{"formula": "o-CsCu5S3", "xc": "DFT-r2SCAN", "cesium 5p occupation number per atom": 6.0, "normalized first moment of the occupied Cs 5p projected density of states about the VBM [eV]": -9.48, "copper 3d occupation number per atom": 9.8, "normalized first moment of the occupied Cu 3d projected density of states about the VBM [eV]": -2.80, "sulfur 3p occupation number per atom": 5.0, "normalized first moment of the occupied S 3p projected density of states about the VBM [eV]": -4.32}
{"formula": "SrAgCrF6", "sg": "P2_1/c", "xc": "r²SCAN+U", "silver 4d occupation number per atom": 9.9, "normalized first moment of the occupied Ag 4d projected density of states about the VBM [eV]": -0.69, "chromium 3d occupation number per atom": 3.9, "normalized first moment of the occupied Cr 3d projected density of states about the VBM [eV]": -2.41, "fluorine 2p occupation number per atom": 5.7, "normalized first moment of the occupied F 2p projected density of states about the VBM [eV]": -4.00}
{"formula": "BiScO3", "sg": "P2_1/c", "xc": "DFT-r2SCAN", "oxygen 2p occupation number per atom": 5.0, "normalized first moment of the occupied O 2p projected density of states about the VBM [eV]": -2.11}
{"formula": "Au2InSn", "sg": "Pm", "xc": "DFT-r2SCAN", "gold 5d occupation number per atom": 9.6, "band center ε_5d − EF of occupied Au states [eV]": -5.03, "indium 5s occupation number per atom": 1.4, "band center ε_5s − EF of occupied In states [eV]": -5.20, "indium 5p occupation number per atom": 2.0, "band center ε_5p − EF of occupied In states [eV]": -3.92}